compound; symmetry; case; functional; remark; result; measured
Ba2CuOsO6; I4/m; -; hybrid DFT (HSE06); doubtful: the run may have ended in a false, metastable or unconverged electronic or spin state; maximum spin magnetic moment on a single atom 1.374 μ_B; -
C2H10BN; P21/c; -; r²SCAN+D3(BJ); -; average electron effective mass 1.53 m0; -
SrCa2In4O9; R32; -; DFT (r2SCAN); -; "a-axis lattice constant 5.698 angstrom; lattice parameter c 24.14 angstrom; mass density 5.658 g/cc; mean nearest-neighbour distance 2.189 angstrom"; -
CsNa2P; Pmmn; -; DFT (r2SCAN); -; mean atomic volume 31.8 A^3/atom; -
PbZnSe2; Pmmn; -; DFT (LDA); without LO-TO splitting; highest Γ-point phonon frequency 240 1/cm; -
Ti2CuAl; Pmmm; at a pressure of 4 GPa; DFT (PBEsol); -; density of states N(E) averaged over approximately EF ± 0.2 eV 0.848 states/eV per atom; -
BaZnInGa2; Imm2; -; DFT (LDA); -; density of states N(E) averaged over approximately EF ± 0.2 eV 0.357 states/eV per atom; -
YSb; P4/mmm; -; hybrid DFT (HSE06); doubtful: it relaxed to a cell whose proportions differ from the given one's by over 8%; heat of formation -0.99 eV atom⁻¹; YSb (NaCl type, Fm-3m): formation enthalpy -53 kcal/mol
MoIr2Co; Amm2; -; MS-B86bl; -; heat of formation -0.26 eV atom⁻¹; -
NdSCl; P4/nmm; -; revM06; -; calculated bandgap 3.27 eV; -
TiAg4Cu5; P3m1; -; PET-OMat-S (machine-learned potential); -; B0 110 GPa; -
full-Heusler FeCo2Ga; -; +0.8% (001) biaxial strain; DFT (r2SCAN); -; total magnetic moment per atom 1.29 μB/atom; unstrained FeCo2Ga (Fm-3m): saturation moment per atom 1.3 μB (low temperature compared to Tc, SQUID magnetometry)
Sr2CaRuO6; I4/m; -1.6% (001) biaxial strain; DFT (PBEsol); -; mean atomic volume 13.1 A^3/atom; -
Ga2Sb2NP3; P3m1; -; WC; -; density of states N(E) averaged over approximately EF ± 0.2 eV 0.223 states/eV per atom; -
BaCdBiF; P4/nmm; -; DFT (PBEsol); -; B0 40 GPa; -
HfZr3P4; P-3m1; -; MS0; -; calculated bandgap 0.00 eV; -